Computed values

With ωB97X-D3(BJ), we obtain for gaseous IrHCl3⁻ (singlet, anion of: trichlorohydridoiridium) a Ir-H distance of 1.523 Å, a shortest Ir-Cl distance (center to ligand) of 2.238 Å, a longest Ir-Cl distance (center to ligand) of 2.322 Å, a smallest Cl-Ir-Cl angle of 96 degrees, a largest Cl-Ir-Cl angle of 166 degrees and a smallest Cl-Ir-H angle of 93 degrees. Calculations on an ordered monolayer of the thiol C6H5F9S (R-SH → RS* + ½ H2, R = 1H,1H,2H,2H-perfluorohexyl) on adsorbate-free W(110) surface (molecules packed at 2.36 per nm², 1 to a cell) with r²SCAN+rVV10 on rev-vdW-DF2 geometries (remark: this kind of calculation missed its lab check; such changes were mostly too negative) yield a change in work function on coating of -1.18 eV. With PBE0-D3(BJ)/SMD//B3LYP-D4, we obtain for the H$_3$PO$_4$-assisted aqueous reaction SiF$_3$-OSi(NH$_2$)$_3$ + H2O (Si–O cleavage, Si oxynitride cluster model) (3 additional explicit water molecules, 1 M etchant, associative pathway, not the lowest path found) (remark: this method missed its lab check; rough, as a constrained structure stands in for a saddle) a Gibbs energy barrier at 25 °C (largest rise from the reactants or any minimum reached first) of 43.8 kJ/mol. With ωB97M-V//ωB97X-D3(BJ), we obtain for the gas-phase EI fragmentation SnFI$_2$ + e⁻ → [SnI$_2$]⁺ (rearrangement ion) + F + 2e⁻ (remark: not checked against measurements) a thermochemical threshold energy at 0 K of 11.93 eV.